DFT results

According to RPBE//r²SCAN+rVV10, the reaction HfBr2* + F* + HBr(g) → HfBr3* + HF(g) at a top Hf atom (originally bonded to 5 F and 1 O) on amorphous HfO2 with 6.7 F per nm² (1.19 nm² cell) (remark: not checked against measurements; a state may be metastable; one patch of a glass that a learned potential made; the surface is metastable, as it has a lower form) has a reaction energy of the ligand's uptake of 0.41 eV. At the ωB97M-V//r²SCAN+rVV10 level, the reaction Y(NMe2)2* + F* + Ga(NMe2)3(g) → Y(NMe2)3* + GaF(NMe2)2(g) at a top Y atom (originally bonded to 8 F) on YF3(010) (1.66 nm² cell) (remark: not checked against measurements; a state may be metastable) shows a reaction energy of the ligand's uptake of 2.75 eV. According to RPBE//r²SCAN+rVV10, the reaction Mo(acac)* + Hacac(g) → Mo(acac)2* + 0.5 H2(g) at the added Mo atom (originally bonded to 4 Mo) on Mo(110) + adatom (1.75 nm² supercell) (remark: not checked against measurements; a state may be metastable) has a reaction energy of the ligand's uptake of -1.83 eV. At the RPBE//r²SCAN+rVV10 level, the reaction Y(CH3)2* + F* + CH4(g) → Y(CH3)3* + HF(g) at a top Y atom (originally bonded to 3 O and 3 F) on fluorine-terminated bixbyite-type Y2O3(111) with a F surface density of 3.1 nm⁻² (1.94 nm² supercell) (remark: not checked against measurements; a state may be metastable) shows a reaction energy of the ligand's uptake of 3.20 eV. At the RPBE//r²SCAN+rVV10 level, the reaction Al(acac)* + F* + Sn(acac)2(g) → Al(acac)2* + SnF(acac)(g) at a top Al atom (originally bonded to 2 O and 2 F) on amorphous Al2O3 surface with an F coverage of 7.2 nm⁻² (1.11 nm² supercell) (remark: not checked against measurements; crowded by its periodic images; one patch of a glass that a learned potential made; the surface is metastable, as it has a lower form) shows a reaction energy of the ligand's uptake of 0.77 eV. According to RPBE//r²SCAN+rVV10, the reaction Ga* + F* + SiBr4(g) → GaBr* + SiFBr3(g) at a top Ga atom (originally bonded to 3 F and 2 O) on fluorinated beta-Ga2O3(010), 11.6 F/nm² (1.37 nm² supercell) (remark: not checked against measurements; the surface is metastable, as it has a lower form) has a reaction energy of the ligand's uptake of -0.85 eV. At the r²SCAN+rVV10 level, the reaction Sn(hfac)3* + F* + Hhfac(g) → Sn(hfac)4* + HF(g) at a top Sn atom (originally bonded to 5 O and 1 F) on fluorinated rutile SnO2(110) surface with F coverage of 9.3 nm⁻² (1.29 nm² supercell) (remark: not checked against measurements; a state may be metastable; crowded by its periodic images; sensitive to the slab's thickness; the last uptake includes an O atom's return to its site) shows a reaction energy of the ligand's uptake of 1.48 eV. According to r²SCAN+rVV10, the reaction Zr(py)* + pyridine(g) → Zr(py)2* (py = pyridine) at the added Zr atom (originally bonded to 6 F) on β-ZrF4(100) with one added ZrF4 unit (1.54 nm² supercell) (remark: not checked against measurements; a state may be metastable; crowded by its periodic images) has a reaction energy of the ligand's uptake of -1.42 eV.